{"formula": "amorphous As2Se3", "case": "reaction As-As + H2 → As-H + H-As of one molecule with one As-As bond, lowest found in a search over such bonds", "xc": "rev-vdW-DF2 on r2SCAN+rVV10 geometries", "remark": "barely checked against measurements; a learned potential made the glass; probably about 0.2 eV too low, to judge by coupled cluster on molecules", "TS energy (relative to the isolated molecule and bare glass) [eV]": 1.63}
{"formula": "clean Ta(110)", "case": "C atom (bonded to H, 2 C and O) of intact adsorbed iPrOH, 0.81 nm⁻² coverage", "xc": "PBEsol ΔSCF on r2SCAN+rVV10 geometries", "remark": "not checked against measurements; at best metastable, as a reacted form is lower", "core-level C 1s binding-energy shift (relative to C bonded to H, O and 2 C in gaseous iPrOH, after adding the adsorbate-free surface's work function) [eV]": -0.82}
{"formula": "Si2H6 adsorbed on Ru/Si-terminated CsCl-type RuSi(110) precovered with 6.2 CO per nm²", "case": "lateral cell area: 0.97 nm²", "xc": "rev-vdW-DF2", "remark": "this method missed its lab check on clean surfaces; an adsorbate has partly split; an adsorbed state may be short-lived; it may split as it lands", "binding energy to the surface (negative if bound) [eV]": -0.70, "ΔE_ads relative to the clean surface (positive = weaker adsorption) [eV]": 2.14}
{"formula": "monoclinic HfO2", "case": "Lu_Hf–Cu_i pair, charge +2, atom: O with 1 Cu at 1.82 Å, 2 Hf at 2.18 Å and 1 Lu at 2.30 Å, 1.8 Å from the defect", "xc": "r²SCAN", "QTAIM atomic charge of O in the ground state [e]": -1.17, "Δq_Bader(O) relative to the pristine bulk [e]": 0.13}
{"formula": "W/o-Hf0.5Zr0.5O2/W stack in short circuit ((001)-oriented Pca2_1 film, (110)-oriented metal)", "case": "8 cation planes thick, ordered alloy, bcc W strained to fit the film, abrupt single-domain model, polarization counted from cubic fluorite, with Zr in place of all the outermost cations at its top interface, at the top electrode", "xc": "RPBE on r2SCAN+rVV10 geometries", "remark": "the same calculation in r2SCAN+rVV10 missed its lab check; includes any change in the interface's bonding", "change in electron barrier height on polarisation reversal (pointing away from the electrode minus towards it) [eV]": -0.49}
{"formula": "the transition state in the aqueous cleavage of the Si-H bond of Si(OSiH3)(SiH3)2-H (a cluster model of silicon's native oxide) by acid hydrolysis with H3O⁺", "case": "3 further explicit waters, etchant at 1 mol/L, direct path with no adduct; at this point: Si-O forms, Si-H breaks and 3 H transfers", "xc": "B3LYP-D4/C-PCM", "remark": "a structure keeps a stray imaginary mode", "d(Si–H) for the bond to the leaving group [angstrom]": 1.759, "abs(ν_imag) [cm-1]": 681, "bond-forming Si–O distance [angstrom]": 1.944, "angle θ between the incipient bond and the bond to the leaving group (LG) [°]": 175}
{"formula": "amorphous Ga-Zn-O with Ga:Zn = 1:5", "case": "O atom (neighbours Ga at 1.98 Å (which has 4 O), Zn at 1.99 Å (4 O), Zn at 2.01 Å (4 O), Zn at 2.01 Å (4 O); 2.51 Å from the defect) at interstitial H (charge -1; as H on metal; nearest metals Zn at 1.7 Å, Ga at 1.8 Å, Zn at 2.2 Å, Zn at 3.0 Å and Zn at 3.1 Å)", "xc": "HSE06 on r2SCAN geometries", "remark": "such values missed their lab check; a learned potential made the glass; usually not the lowest form at this charge", "C_Q (e²qQ/h) of ¹⁷O [MHz]": 3.41, "asymmetry ηQ of the quadrupole coupling tensor": 0.64}
{"formula": "wurtzite GaN", "case": "Mn_Ga–V_Ga pair, net charge +2, electron spin 5/2, roughly Cs local symmetry", "xc": "PBEsol on HSE06 geometries", "remark": "a state with opposed spins is lower; the ground state is unsure; not a gapped ground state in this method", "total gallium spin population [electrons]": 0.14, "total manganese spin population [electrons]": 1.77, "total nitrogen spin population [electrons]": 3.09}
{"formula": "amorphous Ga-Zn-O with Ga:Zn = 2:1", "case": "O atom (neighbours Ga at 1.87 Å (which has 4 O), Ga at 1.87 Å (4 O), Zn at 1.92 Å (4 O); 3.9 Å from the defect) at an O vacancy (charge 0; the missing O was bonded to 3 Ga; nearest metals Ga at 1.4 Å, Ga at 2.2 Å, Ga at 2.8 Å, Zn at 3.3 Å and Ga at 3.3 Å)", "xc": "r²SCAN", "remark": "such values missed their lab check; a learned potential made the glass", "C_Q (e²qQ/h) of ¹⁷O [MHz]": 7.04, "asymmetry ηQ of the quadrupole coupling tensor": 0.39}
{"formula": "clean Ir(111)", "case": "surface Ir atom (bonded to 9 Ir, and to 2 C of the adsorbate; 0.2 Å above the adsorbate-free surface's top heavy atom) beside intact adsorbed Ir(acac)3, 0.63 nm⁻² coverage", "xc": "RPBE ΔSCF on r2SCAN+rVV10 geometries", "remark": "its lab check passed, but had no case like this", "Ir 4f7/2 core-level binding energy relative to EF (calibrated against one experimental peak) [eV]": 60.70, "Ir 4f7/2 binding energy shift relative to the substrate peak [eV]": -0.11}
{"formula": "initially bare cubic TaN(100), then modified (added F: 5.2 per nm²)", "case": "recoil ejection of F from the surface, outward normal impulse on an outermost fluorine atom bound to 1 surface tantalum atom, 0.77 nm² simulation cell at 0 K", "xc": "r2SCAN molecular dynamics", "remark": "not checked against measurements; r2SCAN probably overstates the slab's magnetism", "estimated final outward KE of ejected F following a recoil of 8.717 eV [eV]": 2.68}
{"formula": "a-La2O3", "case": "one He atom, min.-energy site, 1 cell, d(center–nearest atom) = 2.68 Å in pristine glass, min. contact d(He···O) = 2.75 Å", "xc": "r2SCAN+rVV10", "remark": "not checked against measurements; a learned potential made the glass", "gas insertion energy E_ins (w.r.t. the free gas, negative for binding) [eV]": 0.12, "vibrational zero-point contribution to the solution energy E_sol [eV]": 0.04}